* Mg2HgS3 (Fdd2, #43), Pm replacing Hg (PmHg): r2SCAN with HSE06 band edges (remark: further charges may be stable; 4f levels left out) E(+/-) - E_VBM 2.63 eV, E_CBM - E(+/-) 0.12 eV
* gallium mononitride (GaN), As replacing N adjacent to Mg replacing Ga (AsN–MgGa): r²SCAN (remark: As_N–Mg_Ga can rearrange into a lower defect) E(0/-) - E_VBM 0.86 eV